P42/nmc-phase Hf0.5Zr0.5O2 whose cation sites are 18.8% Sm and whose O sites are 4.69% vacant, the vacancies compensating the dopant, fully relaxed, single Hf13Zr13Sm6O61 SQS by GGA-PBEsol (remark: not checked against measurements; the tetragonal cell is distorted, and is tetragonal only on average; nearer to cubic than to tetragonal) -> shortest edge of the pseudocubic cell 5.146 Å, middle edge of the pseudocubic cell 5.148 Å, longest edge of the pseudocubic cell 5.150 Å